With r²SCAN+rVV10, we obtain for wurtzite GaN alloyed with Sc at 41.7% of the cation sites ((0001) thin film, in-plane biaxial strain +3%, one Ga28Sc20N48 quasirandom supercell, homogeneous ferroelectric switching along the path through the planar h-BN-like configuration) a volume per cation site (at the transition state) of 23.46 Å³, a c/a ratio (at the transition state) of 1.339 and a computed band gap (at the transition state) of 2.08 eV.
With r²SCAN+rVV10, we obtain for polar orthorhombic (Pca21) Hf0.5Zr0.5O2 with Al on 3.12% of the cation sites and F on 1.56% of the anion sites (0 GPa, one Zr16Hf15AlO63F quasirandom supercell, lowest of the unconstrained ferroelectric switching paths found, 32 formula units) a volume per cation site (at the transition state) of 33.49 Å³ and a computed band gap (at the transition state) of 4.76 eV.
With r²SCAN+rVV10, we obtain for Mg-Ta codoped zincblende GaN with 25% and 12.5% of the cations replaced, respectively (0 GPa, Ga30Mg12Ta6N48 quasirandom supercell, single configuration) a volume per cation site of 24.11 Å³.
With r²SCAN+rVV10, we obtain for zb-AlN:Si with Si on 12.5% of cation sites and compensating cation vacancies on 4.17% (0 GPa, Al40Si6N48 quasirandom supercell, single configuration) a volume per cation site of 20.45 Å³.
Calculations on antipolar orthorhombic (Pbca) HfO2 with Se on 6.25% of the anion sites (unstrained Hf32O60Se4 supercell) with r²SCAN+rVV10 yield a volume per cation site of 34.51 Å³.
Calculations on Si-doped, O-deficient polar orthorhombic Pca2_1 HfO2 with Si on 3.12% of cation sites and uncompensated vacancies on 3.12% of O sites (fully relaxed at zero stress, one Hf31SiO62 special quasirandom structure, uniform switching path that exchanges the polar and spacer layers) with r²SCAN+rVV10 yield a volume per cation site (at the transition state) of 32.97 Å³ and a computed band gap (at the transition state) of 1.58 eV.
With r²SCAN+rVV10, we obtain for wurtzite AlN alloyed with In at 33.3% of the cation sites ((0001) film under -3% biaxial strain, one quasirandom Al32In16N48 supercell, lowest of the unconstrained polarization-reversal paths found, 48 f.u. reversed) a volume per cation site (at the transition state) of 23.57 Å³, a c/a ratio (at the transition state) of 1.751 and a computed band gap (at the transition state) of 2.03 eV.
Calculations on Y:HfO2 (polar Pca2_1, 12.5% cation substitution, dopants clustered on adjacent sites, compensating vacancies on 3.12% of O sites) (unstrained Hf28Y4O62 supercell) with r²SCAN+rVV10 yield a volume per cation site of 33.81 Å³ and a mean polar displacement of the anions from their fluorite sites of 0.225 Å.
Calculations on polar orthorhombic (Pca21) HfO2 with Sc on 12.5% of the cation sites and F on 6.25% of the anion sites (fully relaxed at zero stress, one Hf28Sc4O60F4 special quasirandom structure, uniform switching path that exchanges the polar and spacer layers) with r²SCAN+rVV10 (remark: another path to the same state is lower) yield a volume per cation site (at the transition state) of 35.12 Å³ and a computed band gap (at the transition state) of 5.44 eV.
Calculations on gallium-doped Al0.75Sc0.25N, rocksalt phase, doping level 25% of cation sites (0 GPa, Al24Sc12Ga12N48 quasirandom supercell, single configuration) with r²SCAN+rVV10 yield a volume per cation site of 18.67 Å³.
Calculations on polar orthorhombic Hf0.5Zr0.5O2 whose cation sites are 3.12% Al and 3.12% Sc, with 1.56% of the O sites vacant to compensate (0 GPa, Hf15Zr15AlScO63 quasirandom supercell, single configuration) with r²SCAN+rVV10 yield a volume per cation site of 33.49 Å³ and a mean polar displacement of the anions from their fluorite sites of 0.252 Å.
Calculations on Sb-doped tetragonal (P42/nmc) HfO2 with Sb on 18.8% of cation sites and compensating vacancies on 4.69% of O sites (0 GPa, Hf26Sb6O61 quasirandom supercell, single configuration) with r²SCAN+rVV10 (remark: the tetragonal cell is distorted, and is tetragonal only on average) yield a volume per cation site of 34.07 Å³.
With r²SCAN+rVV10, we obtain for polar orthorhombic (Pca21) Hf0.5Zr0.5O2 with Al on 6.25% of the cation sites and compensating vacancies on 1.56% of the O sites ((111) film, εxx = εyy = +2%, single SQS cell (Hf15Zr15Al2O63)) a volume per cation site of 33.80 Å³, a mean polar displacement of the anions from their fluorite sites of 0.200 Å and a mean in-plane stress (positive if tensile) of 3.4 GPa.
With r²SCAN+rVV10, we obtain for polar orthorhombic (Pca21) ZrO2 with Y on 6.25% of the cation sites and compensating vacancies on 1.56% of the O sites ((111) layer under equibiaxial strain of -2%, one Zr30Y2O63 special quasi-random cell, domain-wall-free polarization reversal through the tetragonal phase) a volume per cation site (at the transition state) of 33.69 Å³ and a computed band gap (at the transition state) of 4.04 eV.
With r²SCAN+rVV10, we obtain for Zn-Si co-doped wurtzite AlN with 8.33% Zn and 8.33% Si on the cation sites ((0001) film under +1% biaxial strain, one quasirandom Al40Zn4Si4N48 supercell, lowest of the unconstrained polarization-reversal paths found, 48 f.u. reversed) a volume per cation site (at the transition state) of 21.38 Å³, a c/a ratio (at the transition state) of 1.608 and a computed band gap (at the transition state) of 3.53 eV.
Calculations on polar orthorhombic (Pca21) Hf0.5Zr0.5O2 with Ga on 6.25% of the cation sites and compensating vacancies on 1.56% of the O sites ((111) thin film, in-plane biaxial strain 0%, one Hf15Zr15Ga2O63 quasirandom supercell, homogeneous ferroelectric switching along the Pbcm path in which O²⁻ penetrates the cation planes) with r²SCAN+rVV10 yield a volume per cation site (at the transition state) of 32.72 Å³ and a computed band gap (at the transition state) of 3.80 eV.